First-principles data

rVV10 gives WMo<sub>2</sub>NbSe<sub>8</sub> [P3m1, #156] an elastic stiffness constant C<sub>33</sub> of 56.48 GPa, an elastic stiffness constant C<sub>44</sub> of 12.04 GPa and a ν<sub>VRH</sub> of 0.257.
GGA-PBEsol gives LuScSb [I4/mmm, #139] an elastic stiffness constant C<sub>33</sub> of 157.5 GPa, an elastic stiffness constant C<sub>44</sub> of 37.66 GPa, a ν<sub>VRH</sub> of 0.272, a polycrystalline longitudinal sound velocity of 4.075 km/s, a S-wave velocity of the polycrystalline material of 2.282 km/s and a Debye temperature (elastic) of 263.0 K.
GGA-PBEsol predicts that KB<sub>2</sub>AsO<sub>6</sub> [R-3, #148] (fixed KB<sub>2</sub>SbO<sub>6</sub> cell) has an elastic stiffness constant C<sub>33</sub> of 39.40 GPa, an elastic stiffness constant C<sub>44</sub> of 15.76 GPa and a ν<sub>VRH</sub> of 0.171.
GGA-PBEsol predicts that LuLi4 [I4/m] has an elastic stiffness constant C<sub>33</sub> of 35.62 GPa, an elastic stiffness constant C<sub>44</sub> of 14.18 GPa, a ν<sub>VRH</sub> of 0.286, a polycrystalline longitudinal sound velocity of 3.267 km/s, a S-wave velocity of the polycrystalline material of 1.790 km/s and a Debye temperature (elastic) of 215.4 K.
HSE gives CaLa2GeO6 [R-3] an elastic stiffness constant C<sub>33</sub> of 216.6 GPa, an elastic stiffness constant C<sub>44</sub> of 45.23 GPa, a ν<sub>VRH</sub> of 0.311, a polycrystalline longitudinal sound velocity of 5.703 km/s, a S-wave velocity of the polycrystalline material of 2.986 km/s and a Debye temperature (elastic) of 421.7 K.
GGA-PBEsol predicts that TiNi<sub>6</sub>Pb [P4/mmm, #123] has an elastic stiffness constant C<sub>33</sub> of 261.5 GPa, an elastic stiffness constant C<sub>44</sub> of 101.9 GPa, a ν<sub>VRH</sub> of 0.304, a polycrystalline longitudinal sound velocity of 5.413 km/s, a S-wave velocity of the polycrystalline material of 2.873 km/s and a Debye temperature (elastic) of 415.1 K.
SG4 predicts that TiNi<sub>2</sub>Al<sub>5</sub> [I4/mmm, #139] has an elastic stiffness constant C<sub>33</sub> of 223.4 GPa, an elastic stiffness constant C<sub>44</sub> of 104.1 GPa, a ν<sub>VRH</sub> of 0.221, a polycrystalline longitudinal sound velocity of 7.447 km/s, a S-wave velocity of the polycrystalline material of 4.455 km/s and a Debye temperature (elastic) of 614.2 K.
rev-vdW-DF2 gives ZrS<sub>2</sub>O<sub>6</sub> [P-3m1, #164] (fixed ZrSe<sub>2</sub>O<sub>6</sub> cell) an elastic stiffness constant C<sub>33</sub> of 8.55 GPa, an elastic stiffness constant C<sub>44</sub> of 9.29 GPa and a ν<sub>VRH</sub> of 0.156.
GGA-PBEsol gives Ba<sub>2</sub>CoAgN [P4/mmm, #123] an elastic stiffness constant C<sub>33</sub> of 244.6 GPa, an elastic stiffness constant C<sub>44</sub> of 20.45 GPa, a ν<sub>VRH</sub> of 0.289, a polycrystalline longitudinal sound velocity of 3.978 km/s, a S-wave velocity of the polycrystalline material of 2.168 km/s and a Debye temperature (elastic) of 253.9 K.
GGA-PBEsol gives ordered AlAs<sub>0.25</sub>Sb<sub>0.75</sub> [I-42m, #121] an elastic stiffness constant C<sub>33</sub> of 86.44 GPa, an elastic stiffness constant C<sub>44</sub> of 39.92 GPa, a ν<sub>VRH</sub> of 0.273, a calculated Vickers hardness (empirical relation) of 4.702 GPa, a polycrystalline longitudinal sound velocity of 4.902 km/s and a S-wave velocity of the polycrystalline material of 2.741 km/s.
GGA-PBEsol gives MgB2O4 [I4/m] an elastic stiffness constant C<sub>33</sub> of 438.2 GPa, an elastic stiffness constant C<sub>44</sub> of 30.01 GPa, a ν<sub>VRH</sub> of 0.128, a polycrystalline longitudinal sound velocity of 7.042 km/s, a S-wave velocity of the polycrystalline material of 4.600 km/s and a Debye temperature (elastic) of 709.8 K.
HSE gives Sc<sub>4</sub>ZrCd<sub>5</sub> [P4/mmm, #123] an elastic stiffness constant C<sub>33</sub> of 96.38 GPa, an elastic stiffness constant C<sub>44</sub> of 69.88 GPa, a ν<sub>VRH</sub> of 0.283, a polycrystalline longitudinal sound velocity of 4.500 km/s, a S-wave velocity of the polycrystalline material of 2.475 km/s and a Debye temperature (elastic) of 293.4 K.
r²SCAN predicts that PtNiCu<sub>3</sub>Al<sub>5</sub> [P4mm, #99] has an elastic stiffness constant C<sub>33</sub> of 189.8 GPa, an elastic stiffness constant C<sub>44</sub> of 111.3 GPa, a ν<sub>VRH</sub> of 0.330, a polycrystalline longitudinal sound velocity of 5.607 km/s, a S-wave velocity of the polycrystalline material of 2.825 km/s and a Debye temperature (elastic) of 401.5 K.
GGA-PBEsol predicts that Ta<sub>4</sub>C<sub>3</sub> [R-3m, #166] (fixed Hf<sub>4</sub>C<sub>3</sub> cell) has an elastic stiffness constant C<sub>33</sub> of 274.3 GPa, an elastic stiffness constant C<sub>44</sub> of 104.3 GPa, a ν<sub>VRH</sub> of 0.171, a polycrystalline longitudinal sound velocity of 4.881 km/s, a S-wave velocity of the polycrystalline material of 3.074 km/s and a Debye temperature (elastic) of 419.0 K.
GGA-PBEsol predicts that ZrNi<sub>6</sub>Ge<sub>6</sub> [P6/mmm, #191] has an elastic stiffness constant C<sub>33</sub> of 383.5 GPa, an elastic stiffness constant C<sub>44</sub> of 68.88 GPa, a ν<sub>VRH</sub> of 0.313, a polycrystalline longitudinal sound velocity of 5.586 km/s, a S-wave velocity of the polycrystalline material of 2.912 km/s and a Debye temperature (elastic) of 411.3 K.
GGA-PBEsol gives ScIrPdB<sub>2</sub> [I-4m2, #119] (fixed ScIrCoB<sub>2</sub> cell) an elastic stiffness constant C<sub>33</sub> of 513.7 GPa, an elastic stiffness constant C<sub>44</sub> of 157.2 GPa, a ν<sub>VRH</sub> of 0.287, a polycrystalline longitudinal sound velocity of 7.144 km/s, a S-wave velocity of the polycrystalline material of 3.907 km/s and a Debye temperature (elastic) of 582.4 K.
GGA-PBEsol predicts that Pt5Cu [P-62m] has an elastic stiffness constant C<sub>33</sub> of 374.3 GPa, an elastic stiffness constant C<sub>44</sub> of 44.63 GPa, a ν<sub>VRH</sub> of 0.383, a polycrystalline longitudinal sound velocity of 4.223 km/s, a S-wave velocity of the polycrystalline material of 1.840 km/s and a Debye temperature (elastic) of 253.1 K.
r²SCAN predicts that OsPd<sub>8</sub> [I4/mmm, #139] has an elastic stiffness constant C<sub>33</sub> of 254.2 GPa, an elastic stiffness constant C<sub>44</sub> of 92.44 GPa, a ν<sub>VRH</sub> of 0.348, a polycrystalline longitudinal sound velocity of 4.704 km/s, a S-wave velocity of the polycrystalline material of 2.272 km/s and a Debye temperature (elastic) of 309.3 K.
r²SCAN gives RbMgAgTe2 [I-4m2] an elastic stiffness constant C<sub>33</sub> of 36.34 GPa, an elastic stiffness constant C<sub>44</sub> of 7.72 GPa, a ν<sub>VRH</sub> of 0.299, a polycrystalline longitudinal sound velocity of 2.758 km/s, a S-wave velocity of the polycrystalline material of 1.476 km/s and a Debye temperature (elastic) of 154.2 K.
GGA-PBEsol predicts that LiSbSe<sub>2</sub> [R-3m, #166] (fixed InSbSe<sub>2</sub> cell) has an elastic stiffness constant C<sub>33</sub> of 30.93 GPa, an elastic stiffness constant C<sub>44</sub> of 5.43 GPa, a ν<sub>VRH</sub> of 0.243, a polycrystalline longitudinal sound velocity of 2.780 km/s, a S-wave velocity of the polycrystalline material of 1.619 km/s and a Debye temperature (elastic) of 180.2 K.
Measurements on BaSnO3 (Pm-3m) find a Poisson's ratio of 0.22 (ceramic, 298 K, 95% dense, derived from measured E and G) and a Debye temperature of 497 K (single crystal, calorimetric, flux-grown, undoped). Measurements on BaSnO3 (cubic, Pm-3m) find a longitudinal speed of sound of 6373 m/s, or 6.373 km/s (ceramic, ultrasonic pulse-echo) and a transverse speed of sound of 3814 m/s (ceramic, about 95% dense, ultrasonic pulse-echo). AM05 predicts that BaSnO<sub>3</sub> [R-3, #148] has an elastic stiffness constant C<sub>33</sub> of 120.7 GPa, an elastic stiffness constant C<sub>44</sub> of 33.78 GPa, a ν<sub>VRH</sub> of 0.327, a polycrystalline longitudinal sound velocity of 4.846 km/s, a S-wave velocity of the polycrystalline material of 2.454 km/s and a Debye temperature (elastic) of 321.9 K.
HSE predicts that Zr<sub>2</sub>SiC [P6<sub>3</sub>/mmc, #194] has an elastic stiffness constant C<sub>33</sub> of 292.9 GPa, an elastic stiffness constant C<sub>44</sub> of 122.9 GPa, a ν<sub>VRH</sub> of 0.227, a polycrystalline longitudinal sound velocity of 7.279 km/s, a S-wave velocity of the polycrystalline material of 4.324 km/s and a Debye temperature (elastic) of 565.8 K.
GGA-PBEsol gives HfWN [P4/nmm, #129] an elastic stiffness constant C<sub>33</sub> of 537.4 GPa, an elastic stiffness constant C<sub>44</sub> of 138.3 GPa, a ν<sub>VRH</sub> of 0.263, a polycrystalline longitudinal sound velocity of 5.616 km/s, a S-wave velocity of the polycrystalline material of 3.187 km/s and a Debye temperature (elastic) of 448.4 K.
GGA-PBEsol predicts that LuIn3C3 [P63/mmc] has an elastic stiffness constant C<sub>33</sub> of 187.7 GPa, an elastic stiffness constant C<sub>44</sub> of 75.32 GPa, a ν<sub>VRH</sub> of 0.233, a polycrystalline longitudinal sound velocity of 5.242 km/s, a S-wave velocity of the polycrystalline material of 3.091 km/s and a Debye temperature (elastic) of 407.7 K.
r²SCAN+D3(BJ) predicts that CSe<sub>2</sub> [P4<sub>2</sub>/mnm, #136] has an elastic stiffness constant C<sub>33</sub> of 7.76 GPa, an elastic stiffness constant C<sub>44</sub> of 3.61 GPa and a ν<sub>VRH</sub> of 0.325.
GGA-PBEsol predicts that Rb<sub>2</sub>K<sub>2</sub>ZnBi<sub>2</sub> [R-3m, #166] has an elastic stiffness constant C<sub>33</sub> of 29.92 GPa, an elastic stiffness constant C<sub>44</sub> of 2.97 GPa, a ν<sub>VRH</sub> of 0.296, a polycrystalline longitudinal sound velocity of 2.235 km/s, a S-wave velocity of the polycrystalline material of 1.202 km/s and a Debye temperature (elastic) of 112.1 K.
GGA-PBEsol predicts that V<sub>2</sub>MoCrN<sub>4</sub> [P-6m2, #187] has an elastic stiffness constant C<sub>33</sub> of 844.3 GPa, an elastic stiffness constant C<sub>44</sub> of 254.9 GPa, a ν<sub>VRH</sub> of 0.220, a polycrystalline longitudinal sound velocity of 9.751 km/s, a S-wave velocity of the polycrystalline material of 5.845 km/s and a Debye temperature (elastic) of 938.0 K.
GGA-PBEsol predicts that PtAl<sub>5</sub> [P-3m1, #164] (fixed NiAl<sub>5</sub> cell) has an elastic stiffness constant C<sub>33</sub> of 240.4 GPa, an elastic stiffness constant C<sub>44</sub> of 41.40 GPa, a ν<sub>VRH</sub> of 0.343, a polycrystalline longitudinal sound velocity of 5.750 km/s, a S-wave velocity of the polycrystalline material of 2.814 km/s and a Debye temperature (elastic) of 383.2 K.
HSE predicts that NbAuAl [P6<sub>3</sub>/mmc, #194] has an elastic stiffness constant C<sub>33</sub> of 263.9 GPa, an elastic stiffness constant C<sub>44</sub> of 79.92 GPa, a ν<sub>VRH</sub> of 0.297, a polycrystalline longitudinal sound velocity of 5.153 km/s, a S-wave velocity of the polycrystalline material of 2.771 km/s and a Debye temperature (elastic) of 360.9 K.
rVV10 predicts that ordered TaPtSe<sub>2.5</sub>Te<sub>1.5</sub> [P3m1, #156] has an elastic stiffness constant C<sub>33</sub> of 35.73 GPa, an elastic stiffness constant C<sub>44</sub> of 15.54 GPa and a ν<sub>VRH</sub> of 0.268.
r²SCAN predicts that WPd<sub>4</sub> [R-3m, #166] has an elastic stiffness constant C<sub>33</sub> of 357.6 GPa, an elastic stiffness constant C<sub>44</sub> of 59.16 GPa, a ν<sub>VRH</sub> of 0.425, a polycrystalline longitudinal sound velocity of 4.330 km/s, a S-wave velocity of the polycrystalline material of 1.561 km/s and a Debye temperature (elastic) of 213.8 K.
GGA-PBEsol gives K<sub>5</sub>CuP<sub>2</sub> [R-3m, #166] an elastic stiffness constant C<sub>33</sub> of 55.70 GPa, an elastic stiffness constant C<sub>44</sub> of 3.81 GPa, a ν<sub>VRH</sub> of 0.323, a polycrystalline longitudinal sound velocity of 3.733 km/s, a S-wave velocity of the polycrystalline material of 1.911 km/s and a Debye temperature (elastic) of 209.0 K.